InCuGeS4 in #82 / DFT (r2SCAN) / hole polaron effective mass: 1.4 mₑ
Ga2MgSiAs4 in #121 / DFT (r2SCAN) / hole polaron effective mass: 0.38 mₑ
RbIn3Cr2O14H6 in #166 / DFT (r2SCAN) / hole polaron effective mass: 4.2 mₑ
orthorhombic SiS2 / r²SCAN+rVV10 and r²SCAN / hole polaron effective mass: 2.2 mₑ
delafossite AgInO2 in R-3m / DFT (r2SCAN) / hole polaron effective mass: 2.0 mₑ
TiBa2Se4 in #11 / r²SCAN+rVV10 and r²SCAN / hole polaron effective mass: 2.5 mₑ
Zn4P6N12S in I-43m / DFT (r2SCAN) / hole polaron effective mass: 6.4 mₑ
CuIn3P2Te2 in P-4m2 / r²SCAN+rVV10 and r²SCAN / hole polaron effective mass: 0.40 mₑ